Calculations on the (100) monoclinic SrZrSi2O7 surface [P21/c] with r2SCAN yield a surface energy of 1.0 J/m2.
With r2SCAN, we obtain for the (100) orthorhombic Ba5Nb2O10 surface [Cmc21] a surface energy of 0.7 J/m2.
Calculations on the (10-11) rhombohedral Sc2ZrCo9 surface [R-3m] with r2SCAN yield a surface energy of 2.1 J/m2.
Calculations on the (110) tetragonal Mg2GeS4 surface [I-4] with r2SCAN yield a surface energy of 0.5 J/m2.
With r2SCAN+rVV10, we obtain for the (041) orthorhombic KTbCdTe3 surface [Cmcm] a surface energy of 0.4 J/m2.
With r2SCAN+rVV10, we obtain for the (11-20) rhombohedral CsBaBr3 surface [R3c] a surface energy of 0.3 J/m2.
With r2SCAN+rVV10, we obtain for the (130) orthorhombic BaYCuTe3 surface [Cmcm] a surface energy of 0.5 J/m2.
Calculations on the (211) tetragonal Nb2MoB2 surface [P4/mbm] with r2SCAN yield a surface energy of 3.3 J/m2.
Calculations on the (100) orthorhombic dicobalt germanide surface [Pnma] with r2SCAN yield a surface energy of 1.4 J/m2.
Calculations on the (21-30) surface of wurtzite LaN [P63mc] with r2SCAN+rVV10 yield a surface energy of 1.0 J/m2.
With r2SCAN, we obtain for the (101) tetragonal YGa6 surface [P4/nbm] a surface energy of 0.9 J/m2.
With r2SCAN+rVV10, we obtain for the (010) orthorhombic ordered Mg0.5Hg0.5Se surface [Pmn21] a surface energy of 0.3 J/m2.